Simulation summary

When tetragonal Cu2La4O(1 0 0) surface [I4/mmm] (slab thickness = 12.3 Å) is calculated with r²SCAN, the density of states within about 0.2 eV of the Fermi level is 0.909 states/eV per atom.